DFT results

HSE06 on r2SCAN geometries gives an O atom (bonded to 2 Ga and 1 Zn; 2.98 Å from the defect) at an O vacancy (charge +2; the missing O was bonded to 2 Ga and 1 Zn; nearest metals Zn at 1.9 Å, Ga at 1.9 Å, Ga at 3.0 Å, Zn at 3.3 Å and Ga at 3.5 Å) in amorphous Ga-Zn oxide (Ga:Zn = 2:1) (remark: such values missed their lab check; a learned potential made the glass) a nuclear quadrupole coupling constant C_Q of ¹⁷O of 3.47 MHz.
hybrid DFT (HSE06) predicts that a vacant C site near the interface of Al$_{2}$O$_{3}$ on 4H-SiC(0001) (5.9 Å into the 4H-SiC from interface 2, the C face, (000-1), of 4H-SiC against Al2O3, at a site bonded to 4 Si) (remark: one site in one model; this method missed its lab check) has an ε$_{vert}$(+1 → 0) − E$_{VBM}$ of 4H-SiC of 2.34 eV, a reorganization energy in the final charge state, q = +1 → 0 of 0.67 eV, an ε$_{vert}$(0 → +1) − E$_{VBM}$ of 4H-SiC of 0.95 eV, a reorganization energy in the final charge state, q = 0 → +1 of 0.72 eV and a 1D configuration coordinate offset ΔQ, charge states +1/0 of 2.1 amu^½ Å.
ωB97M-V/SMD//B3LYP-D4 predicts that the aqueous cleavage of the Si-N bond of Si(OH)3-NHSi(OH)3 (a cluster model of silicon nitride) by OH⁻ with N(CH3)4⁺ (3 further explicit waters, etchant at 1 mol/L, its parts already together, associative path) (remark: this method missed its lab check) has a relative electronic energy of the product complex (separated reactants set to zero) of -146.3 kJ mol⁻¹.
r2SCAN+rVV10 predicts that the reaction Zn-O + HCl → Zn-Cl + H-O of one molecule with one Zn-O bond in ZnSnO$_{3}$ with an amorphous structure (at one 1.93 Å bond picked as typical, with the attacked Zn bonded to 4 O, and the leaving O to 3 Zn and 1 Sn at angles of 110°, 119° and 126° to the bond, in the product) (remark: a learned potential made the glass; other bonds change too; the molecule falls apart with no barrier; the attacked bond doesn't fully break) has an attacked-Zn Bader charge of 1.29 e, a Bader charge q(O) of the leaving atom of -1.29 e, a net Bader charge on the reacting molecule's Cl of -0.64 e and an AIM charge on the hydrogen atom being transferred of 0.65 e.
DFT (r2SCAN) predicts that a threefold-coordinated Ga with a dangling bond, bonded to two Sb and one O, near the interface of Al$_{2}$O$_{3}$ on the Ga-terminated GaSb(001) surface (0.2 Å into the GaSb from interface 1, the upper cation-terminated (001) face of GaSb against Al2O3, total charge 0, reaction: Ga• + H2O → Ga-OH + H) (remark: one path at one site in one model; the released atom ends up bonded, not free; the reactants have a lower arrangement; not checked against measurements) has an initial-state energy on the reaction path, measured from the bare neutral dangling bond and isolated H$_{2}$O of 0.08 eV.
DFT (r2SCAN) predicts that the Ge-doped Σ3(110) twist grain boundary in bcc molybdenum (substituting on the most open Mo site, one solute atom per 0.84 nm²) (remark: this method missed its lab check) has a solute segregation energy, referenced to a substitutional site in bulk Mo (negative values favour segregation) of 0.01 eV.
DFT (r2SCAN) predicts that an O atom (bonded to 2 In and 2 Ga; 2.59 Å from the defect) at an O vacancy holding two H (charge +2; as one H on metal and a hydroxyl; the missing O was bonded to 3 In and 1 Ga; nearest metals In at 2.1 Å, Ga at 2.2 Å, In at 2.2 Å, In at 2.5 Å and In at 3.4 Å) in non-crystalline In-Ga oxide of metal composition In:Ga = 3:1 (remark: not checked against measurements; a learned potential made the glass; without the cell's charged background, about 0.2 eV higher per unit of positive charge; with the core hole its sign may differ) has a ΔE$_{B}$(O 1s, initial state) with respect to the pristine-film O average of 0.47 eV and an initial-state O 1s core-level binding energy shift relative to the same atom in the defect-free structure of 0.55 eV.
PBE0-D3(BJ)//ωB97X-D3(BJ) predicts that the gas-phase dissociative electron attachment e⁻ + Mg(EtCp)(OH) → Mg(EtCp)⁻ + OH (remark: not checked against measurements) has a 0 K thermochemical limit for the reaction of 3.48 eV.
DFT (r2SCAN) predicts that the point defect Os$_\text{Mg}$ in rock salt MgO (charge 0, atom: Mg with 6 O at 2.10 to 2.11 Å, 3.0 Å from the defect) has a net Bader charge on Mg in the ground state of 1.67 e and a Bader charge difference Δq of Mg (defective minus pristine crystal) of 0.00 e.
r2SCAN+rVV10 gives the reaction N-SiH2(NHtBu)* + NH2 → N-SiH(NHtBu)* + NH3 (hydrogen abstraction by a radical; following N-H* + SiH2(NHtBu)2 → N-SiH2(NHtBu)* + tBuNH2; the grafted Si is bonded to one NH of the surface) on (0001)-oriented beta-Si$_{3}$N$_{4}$ with surface concentrations of 6.0 NH$_{2}$/nm2 and 6.0 NH/nm2 (1.50 nm² cell) (remark: not checked against measurements) an E$_{rxn}$ (non-interacting reactants to non-interacting products) of -0.78 eV, a reaction energy ΔE at the best site sampled, with reactants and products at infinite separation of -0.85 eV, a pre-desorption reaction energy E$_{rxn}$ (vs. separated reactants) of -1.09 eV and an energy required to desorb the gaseous product of 0.31 eV.
DFT (PBEsol) gives In migration by the vacancy mechanism in zinc-blende AlAs (space group F-43m) (path: the lowest for long-range travel, on Al's site, paired with a vacancy of Al, charge -3) (remark: not checked against measurements) a migration energy barrier of 1.69 eV.
B3LYP-D4/C-PCM gives the first reaction intermediate formed when HF breaks the Si-N bond of SiF$_{3}$-NHSi(CH$_{3}$)$_{3}$ (a model cluster for SiCN) in water (3 further explicit waters, etchant at 1 mol/L, associative path; at this point: adduct) an interatomic distance r(Si-N) for the bond to the departing group of 1.748 Å.
ωB97M-V//ωB97X-D3(BJ) predicts that the initial complex formed between HfI$_{4}$ and CH$_{3}$CH$_{2}$OH in the gas phase before protolytic cleavage to Hf(CH$_{3}$CH$_{2}$O)I$_{3}$ and HI (singlet) (remark: not checked against measurements) has a ΔH(298 K) relative to separated reactants of -84.3 kJ mol⁻¹.
PBE0-D3(BJ) on r2SCAN+rVV10 geometries gives the reaction Si-O + H2S → Si-SH + H-O of one molecule with one Si-O bond in B- and P-doped silica glass with B:P:Si = 3:2:14 (simulated as Si$_{28}$B$_{6}$P$_{4}$O$_{75}$) (at one 1.62 Å bond picked as typical, with the attacked Si bonded to 4 O, and the leaving O to 2 Si at an angle of 143° to the bond) (remark: not checked against measurements; the glass is a bond-switching model) a reactant complex energy with respect to the isolated molecule and the empty glass of 0.37 eV.
LC-ωPBE-D3(BJ)/SMD//B3LYP-D4 gives the aqueous cleavage of the Si-C bond of SiF3-C2H5 (a cluster model of a low-k film, as made or after a plasma) by acid hydrolysis with H3O⁺ (3 further explicit waters, etchant at 1 mol/L, associative path) (remark: this method missed its lab check; probably too high, as the hydronium must stay beside the bond) a ΔG(separated reactants → reactant complex) at 25 °C of 37.6 kJ mol⁻¹, a G$_{rel}$ of the intermediate (adduct, 25 °C, separated reactants as reference) of 69.8 kJ mol⁻¹, a Gibbs energy of the second transition state relative to the separated reactants (Si-O forms, Si-C breaks and 3 H transfers, 25 °C) of 179.7 kJ/mol and a Gibbs free energy change from the separated reactants to the product complex at 25 °C of -25.7 kJ mol⁻¹.
RPBE on r2SCAN geometries gives Mg at an Zr site in a-Zr$_{41}$Si$_{11}$N$_{48}$ (mean over sites) (remark: not checked against measurements; a learned potential made the glass; sites were chosen for an easy hop of the host's atom) a barrier to jump into a neighbouring Zr vacancy of 0.91 eV.
hybrid DFT (HSE06) predicts that the Nb$_\text{Zr}$–O$_\text{i}$ complex in monoclinic ZrO$_{2}$ (in its lowest form at each charge) (remark: not checked against measurements) has a double acceptor level (−/2−) above E$_{v}$ of 4.25 eV, a pressure dependence of the (-1/-2) level above E$_{V}$, d(E$_{T}$ − E$_{V}$)/dP of 15 meV/GPa and a d[E$_{C}$ − ε(-1/-2)]/dP of -19 meV/GPa.
HSE06 on r2SCAN geometries predicts that an O atom (bonded to 4 In; 3.28 Å from the defect) at an O vacancy holding one H (charge +1; as H on metal; the missing O was bonded to 3 In; nearest metals In at 2.1 Å, In at 2.2 Å, In at 2.3 Å, In at 3.1 Å and In at 3.2 Å) in amorphous In2O3 (remark: such values missed their lab check; a learned potential made the glass) has a nuclear quadrupole coupling constant C_Q of ¹⁷O of -2.81 MHz.
rev-vdW-DF2//r2SCAN+rVV10 predicts that GaMe3 adsorbed on Ge(111), with one H on each top Ge atom (coverage 0.80 per nm², intact) (remark: not checked against measurements) has an E$_{ad}$ (negative values indicate attraction to the surface) of -0.38 eV.
DD-PBE0 on HSE06 geometries gives the point defect Y$_\text{Ge}$ in hexagonal GeO$_{2}$ (charge +2, spin 3/2, about C1 symmetry, nucleus: O with 2 Ge at 1.75 to 1.76 Å, 5.41 Å from the atom with the most spin) (remark: a lower, rearranged state exists; a state with opposed spins is lower; the ground state is unsure) an a$_{iso}$(¹⁷O) of -4.54 MHz, an A$_{dip}$(¹⁷O) (A∥ = A$_{iso}$ + 2A_dip) of -1.23 MHz, an eQV_zz/h at the ¹⁷O nucleus of -7.24 MHz and an integrated spin magnetization in the atom's Voronoi volume of 0.019 electrons.
r2SCAN with semicore states predicts that a Zn atom (bonded to 4 O at 1.89 to 2.09 Å) in non-crystalline Ga-Zn oxide of metal composition Ga:Zn = 1:2 (defect-free, quenched sample 5) (remark: such values missed their lab check; a learned potential made the glass) has a ⁶⁷Zn quadrupole coupling constant (C_Q) of 25.3 MHz.
TASK gives N on Si's site with added H near the interface of Si4O5N2 on Si(001) (2.1 Å into the Si from interface 1) (remark: one site in one model; shallow levels aren't counted; the passivant doesn't stay bonded at the defect; includes a wider rearrangement of the stack) a stable charge state throughout the Si band gap of 0.00 e.
PBEsol ΔSCF on r2SCAN+rVV10 geometries gives a C atom (in CH3; bonded to 3 H, and to Ag of the surface) of the adsorbed product of the step AlMe3 → AlMe2* + Me* on uncovered (111) face of silver (coverage 0.87 per nm²) (remark: its lab check passed, but had no case like this; the product may have lower forms) a C 1s BE (vs. E$_{F}$, one-point calibration to experiment) of 282.70 eV.
r2SCAN ΔSCF on HSE06 geometries predicts that an O atom (bonded to 3 Si at 1.82 to 1.84 Å; 0.3 Å from the defect's centre; 2.5 Å into the 4H-SiC from the interface) at a C vacancy (charge +1; spin moment 1 μB; 2.2 Å into the 4H-SiC from the interface) in a stack of SiO$_{2}$ film on (11$\bar{2}$0)-oriented 4H-SiC (remark: atoms' shifts narrowly missed their lab check; one small model of the interface; the mean of any spin-split line; atoms move off their sites) has a ΔE$_{B}$(O 1s) relative to the same atom in the defect-free system of 1.90 eV.